Simulation summary

compound	case	method	remark	isotropic ¹³C hyperfine coupling a [MHz]	axial ¹³C hyperfine coupling b (A∥ = a + 2b) [MHz]	net spin on the atom (in its Voronoi cell) [electrons]
zinc-blende SiC	Ni atom occupying a Si lattice site, 3C polytype, charge 0, spin 1, about Cs symmetry, nucleus: C with 3 Si at 1.86 to 1.87 Å and 1 Ni at 1.96 Å, 1.96 Å from the atom with the most spin, mean of 2 alike	DD-PBE0 on HSE06 geometries	-	24.5	10.4	0.230
cubic diamond (C)	substitutional Li atom, charge +1, spin 1, about C3v symmetry, nucleus: C with 4 C at 1.54 to 1.57 Å, 4.45 Å from the atom with the most spin, mean of 3 alike	DD-PBE0 on HSE06 geometries	may be spin-contaminated	-6.50	-1.46	-0.022